Calculated properties

formula & space group & system & method & remark & result \\
\hline
2H-aluminium nitride & - & aluminum-site hafnium adjacent to aluminum-site lithium (HfAl–LiAl), charge +1, spin 1, about Cs symmetry, nucleus: Hf with 5 N at 1.99 to 2.82 Å, part of the defect, 4.43 Å from the atom with the most spin & DFT-HSE06 & the isotropic part lacks core polarization & isotropic component of the ¹⁷⁷Hf hyperfine tensor -0.05 MHz; ¹⁷⁷Hf dipolar HFC A_dip (A∥ = A_iso + 2A_dip) 0.49 MHz \\
a free-standing (101) film of 8 cation layers cut from polar orthorhombic (Pca21) HfO2 & - & polar axis c, with 1 HF taken up on each face per 36 Å² cell & HSE06 on r2SCAN+rVV10 geometries & not checked against measurements; includes the effect of the field from its faces' net charge; it may have no barrier to the lower form; only metastable & surface excess energy per unit area relative to the parent crystal and gaseous HF at 0 K, averaged over both sides 0.646 J m-2; E_form from bulk monoclinic P21/c and free molecular HF at 0 K 256.0 meV per cation \\
the reaction HCOOH* → COOH* + H* on Ru(10-15) precovered with 1.8 PhEt per nm² & - & 1.69 nm² cell, PhEt: ethylbenzene & harmonic transition-state theory on rev-vdW-DF2 & this method missed its lab check on clean surfaces' barriers; the saddle is mainly another motion than the bond's breaking & log₁₀(k_−1/s⁻¹), reverse step, per site with θ = 1 for each reacting adsorbate, T = 300 °C 5.5 \\
wz-GaN:Sr,Hf with 8.33% Sr and 8.33% Hf as percentages of all cation sites & - & stress-free, one quasi-random Ga40Sr4Hf4N48 cell, single domain & r2SCAN+rVV10 & not checked against measurements & stiffness coefficient C11 288 GPa; stiffness coefficient C12 131 GPa; stiffness coefficient C13 105 GPa; stiffness coefficient C33 297 GPa; stiffness coefficient C44 77 GPa \\
molybdenite (molybdenum(IV) sulfide) & P6₃/mmc, hexagonal & interstitial hydrogen atom (Hᵢ), net spin 0 μB at charge +1 and 1 μB at charge 0 & HISS & - & mass-weighted structural difference ΔQ = (Σ m_i ΔR_i²)^½ between charge states +1 and 0 2.33 amu^½ Å; largest single-atom relaxation between charge states +1 and 0 1.08 angstrom \\
vacuum-separated Hf₀.₅Zr₀.₅O₂ (100) slab containing 6 cation planes and constructed from the non-centrosymmetric orthorhombic structure (space group Pca2_1) & - & polar axis c, Hf and Zr in alternate planes, with 3 H2O taken up on each face per 26 Å² cell & r2SCAN on r2SCAN+rVV10 geometries & the same calculation in r2SCAN+rVV10 missed its lab check; the bare film is only metastable & E_ads per H₂O on the clean slab (negative if exothermic) -1.119 eV \\
reaction Ti(N(CH3)2)3(Cp)* → Ti(N(CH3)2)3* + (Cp)* on Si-terminated C54-TiSi2(111) precovered with 13.2 H per nm² & - & 1.82 nm² cell & r2SCAN+rVV10//rev-vdW-DF2 & the same calculation in rev-vdW-DF2 missed its lab check on clean surfaces' barriers; the surface itself rearranges; counts from the reactant's rearranged layer; the top may be too high, as its layer is in a higher form than the reactant's; the search may have missed a lower arrangement of the layer; may include a further rebuilding of the surface; it binds differently on the clean surface & E_TS(covered) − E_TS(clean), both relative to the gas phase 0.82 eV \\
bare Rh(111) slab & - & Ti atom (bonded to 4 O, and to Rh of the surface) of intact adsorbed Ti(OMe)4, coverage 1.01 per nm² & RPBE ΔSCF on r2SCAN+rVV10 geometries & not checked against measurements; less sure for a transition metal in a compound & core-level Ti 2p3/2 binding-energy shift (relative to Ti bonded to 4 O in gaseous Ti(OMe)4, after adding the adsorbate-free surface's work function) -2.08 eV \\